Compound	Space group	Case	Theory	Remark	Defect formation enthalpy ΔH_f [eV]
Sc2ZrGa9	P4/mmm	neutral O interstitial, 24-atom cell, from the pure elements	SevenNet-0 (machine-learned potential)	-	-2.38
2H-niobium diselenide	P63/mmc, #194	neutral Nb vacancy, Se-rich environment, 24 atoms per supercell	r2SCAN+D3(BJ)	-	1.65
EuPtSi	P213, #198	neutral Eu on the Pt site, 24-atom host supercell, chemical potentials taken from the elemental phases	PET-OMat-S (machine-learned potential)	-	3.35
TaMo2N3	P-31m, #162	neutral Mo vacancy (site 1 of 3), 36-atom host supercell, chemical potentials taken from the elemental phases	PBEsol	-	1.01
Sc4SnBiN2	P-6m2, #187	neutral Bi on the Sn site, 32-atom host supercell, chemical potentials taken from the elemental phases	PBEsol	-	0.44
In3Al5P8	R3m, #160	neutral P vacancy (site 6 of 8), 48-atom host supercell, chemical potentials taken from the elemental phases	r2SCAN+D3(BJ)	doubtful: it includes the strain energy of another functional's geometry	4.86
Hf5In3	Cmmm, #65	neutral Hf vacancy (site 1 of 3), In-rich environment, 32 atoms per supercell	PET-OMat-S (machine-learned potential)	-	1.57
Y2Pt6P	C2/m, #12	neutral Pt vacancy (next to 1 P), 36-atom host supercell, chemical potentials taken from the elemental phases	PET-OMAD-S (machine-learned potential)	-	1.70